DFT results

crystal	symmetry	case	functional	remark	surface energy [J/m²]
Co4PdNi	Amm2	(110) surface, 6.4 Å film	AM05	doubtful: it includes the strain energy of another functional's geometry	2.81
InAlPSb(11$\bar{2}$0)	P3m1, #156	10.6 Å film	PBEsol	-	0.42
Sc$_{4}$PtNi$_{3}$(11$\bar{2}$0)	R$\bar{3}$m, #166	8.9 Å film	PBEsol	-	1.41
SnTe2	P-3m1	(0001) surface, 22.8 Å film	PET-OMat-S (machine-learned potential)	-	0.13
NbPtSi(001)	Pnma, #62	7.4 Å film	HSE06	doubtful: it includes the strain energy of another functional's geometry	2.44
Ta$_{6}$Ru$_{5}$Rh(110)	C2/m, #12	8.1 Å film	r2SCAN	-	3.17
W3RuIr2	P4/mmm	(101) surface, 5.4 Å film	r²SCAN+SOC	-	3.09
BaSr$_{2}$Au$_{6}$(10$\bar{1}$0)	P6/mmm, #191	7.1 Å film	N12	doubtful: it includes the strain energy of another functional's geometry	0.68
Nb4W5	I4/mmm	(100) surface, 4.8 Å film	r²SCAN+D3(BJ)-ATM	-	4.11
YAsO(100)	Imm2, #44	9.8 Å film	PBEsol	doubtful: the cell's symmetry or starting geometry may have kept it from a lower structure	1.01
Ca$_{5}$Se$_{4}$Te(001)	I4/m, #87	6.0 Å film	PBEsol	-	0.38
ilmenite-type ZnSnO$_{3}$(10$\bar{1}$1)	R$\bar{3}$, #148	8.7 Å film	vdW-DF-C09	doubtful: it includes the strain energy of another functional's geometry	2.08